DFT results

SiGe₂N₄ in P2₁/m, no. 11, neutral missing Si atom, 28 atoms per supercell by DFT-PBE (remark: doubtful) → total magnetic moment per cell 4 μB
boron nitride (BN) in P-6m2, no. 187, C substituting for N (site 1 of 2), 3.12% C-doped by rVV10 → total magnetic moment per cell 1 μB, largest local magnetic moment (spin contribution) 0.210 μB